Calculated properties

[r2SCAN+rVV10 with HSE06 band edges] bilayer with WTeSe on top of WSi₂N₄ (remark: this method failed a lab check: barrier for holes): ΔE_v (WSi₂N₄ relative to WTeSe) = -0.272 eV
[r2SCAN+rVV10 with HSE06 band edges] PtSe2 on MoTe2 (remark: this method failed a lab check: barrier for holes): ΔE_v (MoTe₂ relative to PtSe₂) = 0.644 eV
[r2SCAN+rVV10 with HSE06 band edges] PtSeS on PdS2 (remark: this method failed a lab check: barrier for holes): ΔE_v (PdS₂ relative to PtSeS) = 0.381 eV
[r2SCAN+rVV10 with HSE06 band edges] bilayer with PtTeS on top of tellurium dioxide (remark: this method failed a lab check: barrier for holes): ΔE_v (TeO₂ relative to PtTeS) = -0.219 eV
[r2SCAN+rVV10 with HSE06 band edges] bilayer with In2Se3-tet on top of molybdenum diselenide (remark: this method failed a lab check: barrier for holes): ΔE_v (MoSe₂ relative to In₂Se₃-tet) = -0.127 eV
[r2SCAN+rVV10 with HSE06 band edges] GeH on SiH (remark: this method failed a lab check: barrier for holes): ΔE_v (SiH relative to GeH) = -0.445 eV
[r2SCAN+rVV10 with HSE06 band edges] bilayer with tin disulfide on top of ZrSSe (remark: this method failed a lab check: barrier for holes): ΔE_v (ZrSSe relative to SnS₂) = 1.057 eV
[r2SCAN+rVV10 with HSE06 band edges] bilayer with germanium monosulfide on top of indium monoselenide (remark: this method failed a lab check: barrier for holes): ΔE_v (InSe relative to GeS) = -0.967 eV
[r2SCAN+rVV10 with HSE06 band edges] MoSeTe on WS2 (remark: this method failed a lab check: barrier for holes): ΔE_v (WS₂ relative to MoSeTe) = -0.805 eV
[r2SCAN+rVV10 with HSE06 band edges] bilayer with lead iodide on top of platinum diselenide (remark: this method failed a lab check: barrier for holes): ΔE_v (PtSe₂ relative to PbI₂) = 0.972 eV
[r2SCAN+rVV10 with HSE06 band edges] bilayer with Mo₀.₅W₀.₅S₂ on top of zirconium disulfide (remark: this method failed a lab check: barrier for holes): ΔE_v (ZrS₂ relative to Mo₀.₅W₀.₅S₂) = -0.890 eV
[r2SCAN+rVV10 with HSE06 band edges] bilayer with BiClTe on top of tin disulfide (remark: this method failed a lab check: barrier for holes): ΔE_v (SnS₂ relative to BiClTe) = -1.376 eV
[r2SCAN+rVV10 with HSE06 band edges] Mo0.75W0.25S2 on WTe2 (remark: this method failed a lab check: barrier for holes): ΔE_v (WTe₂ relative to Mo₀.₇₅W₀.₂₅S₂) = 1.362 eV
[r2SCAN+rVV10 with HSE06 band edges] bilayer with tin monosulfide on top of tin disulfide (remark: unreliable, as it has next to no gap; this method failed a lab check: barrier for holes): ΔE_v (SnS₂ relative to SnS) = -2.017 eV
[r2SCAN+rVV10 with HSE06 band edges] bilayer with hafnium disulfide on top of MgAl₂Se₄ (remark: this method failed a lab check: barrier for holes): ΔE_v (MgAl₂Se₄ relative to HfS₂) = 1.507 eV
[r2SCAN+rVV10 with HSE06 band edges] Mo0.5W0.5Te2 on PtTeS (remark: unreliable, as it has next to no gap; this method failed a lab check: barrier for holes): ΔE_v (PtTeS relative to Mo₀.₅W₀.₅Te₂) = -1.059 eV
[r2SCAN+rVV10 with HSE06 band edges] WSTe on MoTeSe (remark: this method failed a lab check: barrier for holes): ΔE_v (MoTeSe relative to WSTe) = -1.060 eV
[r2SCAN+rVV10 with HSE06 band edges] bilayer with tin disulfide on top of cadmium iodide (remark: this method failed a lab check: barrier for holes): ΔE_v (CdI₂ relative to SnS₂) = 0.709 eV
[r2SCAN+rVV10 with HSE06 band edges] bilayer with gallium selenide on top of bismuth oxyiodide (remark: this method failed a lab check: barrier for holes): ΔE_v (BiOI relative to GaSe) = -0.472 eV
[r2SCAN+rVV10 with HSE06 band edges] bilayer with antimonene on top of tellurium dioxide (remark: this method failed a lab check: barrier for holes): ΔE_v (TeO₂ relative to antimonene) = -1.756 eV
[r2SCAN+rVV10 with HSE06 band edges] bilayer with tungsten disulfide on top of molybdenum ditelluride (remark: this method failed a lab check: barrier for holes): ΔE_v (MoTe₂ relative to WS₂) = 0.738 eV
[r2SCAN+rVV10 with HSE06 band edges] bilayer with arsenene on top of SnSb₂Te₄ (remark: this method failed a lab check: barrier for holes): ΔE_v (SnSb₂Te₄ relative to arsenene) = 0.673 eV
[r2SCAN+rVV10 with HSE06 band edges] bilayer with PtSSe on top of hafnium disulfide (remark: this method failed a lab check: barrier for holes): ΔE_v (HfS₂ relative to PtSSe) = -0.820 eV
[r2SCAN+rVV10 with HSE06 band edges] bilayer with ZrSSe on top of SiH (remark: unreliable, as it has next to no gap; this method failed a lab check: barrier for holes): ΔE_v (SiH relative to ZrSSe) = 0.764 eV